SiO2(101) (α-cristobalite, 4.9 single silanols/nm²), reaction O-WF4(OH)* + H2O → O-WF3(OH)2* + HF (co-reactant's ligand exchange; following O-H* + WF6 → O-WF5* + HF and then O-WF5* + H2O → O-WF4(OH)* + HF; the grafted W is bonded to one O of the surface), slab area 1.63 nm² per cell | HSE06-D3(BJ)//r2SCAN+rVV10 (remark: r2SCAN+rVV10 missed its lab check on barriers) | Ea (from the adsorbed state): 1.36 eV | relative energy of the TS (separated reactants = 0): 0.53 eV | reverse barrier from the adsorbed products: 0.77 eV